Computed values

KYIn2Br6 (R3), neutral Y antisite on the In site (Y_In) (site 2 of 2), 30-atom cell by DFT-PBEsol => mean outward shift of the defect site's first shell of neighbours -0.341 Å, largest shift of a host atom 0.562 Å
Mg2CdZn2O5 (R-3m), neutral Cd antisite on the Mg site (Cd_Mg), 40-atom cell, from the pure elements by DFT-HSE06 (remark: doubtful: it includes the strain energy of another functional's geometry) => formation energy 4.30 eV
Cr2Pd2Ag3Au (Fmmm) by DFT-r2SCAN => volume 16.2 Å³/atom
NbFeSe2 (P21/c) by GAM (remark: doubtful: it includes the strain energy of another functional's geometry) => formation energy -0.25 eV/atom